DFT results

r2SCAN predicts that HfRu₂Sb (P4/mmm, tetragonal) has a ruthenium 4d occupation number per atom of 7.5, a barycentre of the filled part of the Ru 4d band referenced to the Fermi energy of -2.98 eV, a hafnium 5d occupation number per atom of 2.9, a barycentre of the filled part of the Hf 5d band referenced to the Fermi energy of -3.74 eV, an antimony 5s occupation number per atom of 1.4 and a barycentre of the filled part of the Sb 5s band referenced to the Fermi energy of -11.29 eV.

r2SCAN gives B11 TiAg (P4/nmm) a titanium 3d occupation number per atom of 2.9, a barycentre of the filled part of the Ti 3d band referenced to the Fermi energy of -1.30 eV, a silver 4d occupation number per atom of 9.8 and a barycentre of the filled part of the Ag 4d band referenced to the Fermi energy of -5.36 eV.

r2SCAN gives MnMg₂BaH₈ (P3̄m1, trigonal) a barium 5p occupation number per atom of 6.0, a DOS-weighted average of E − E_VBM over occupied Ba 5p states of -12.99 eV, a manganese 3d occupation number per atom of 6.2, a DOS-weighted average of E − E_VBM over occupied Mn 3d states of -1.49 eV, a hydrogen 1s occupation number per atom of 1.5 and a DOS-weighted average of E − E_VBM over occupied H 1s states of -3.77 eV.

r2SCAN gives NpInK₂O₆ (Fm3̄m, cubic) a potassium 3p occupation number per atom of 6.0, a DOS-weighted average of E − E_VBM over occupied K 3p states of -11.42 eV, an indium 5s occupation number per atom of 0.6, a DOS-weighted average of E − E_VBM over occupied In 5s states of -5.31 eV, an indium 5p occupation number per atom of 0.7 and a DOS-weighted average of E − E_VBM over occupied In 5p states of -3.27 eV.

r2SCAN predicts that HoYO2Te (P21/m) has a tellurium 5s occupation number per atom of 1.7, a DOS-weighted average of E − E_VBM over occupied Te 5s states of -10.48 eV, a tellurium 5p occupation number per atom of 4.8 and a DOS-weighted average of E − E_VBM over occupied Te 5p states of -1.91 eV.

r2SCAN+rVV10 gives C₁₄H₁₇IO₃ (P1̄, triclinic) an iodine 5p occupation number per atom of 4.9 and a DOS-weighted average of E − E_VBM over occupied I 5p states of -1.39 eV.

r2SCAN gives La2Cd2SbPO2 (P4mm) an oxygen 2p occupation number per atom of 4.7 and a DOS-weighted average of E − E_VBM over occupied O 2p states of -4.03 eV.

r2SCAN+U predicts that CaFeCmO₄ (Cmc2₁, orthorhombic) has an oxygen 2p occupation number per atom of 5.1 and a DOS-weighted average of E − E_VBM over occupied O 2p states of -2.72 eV.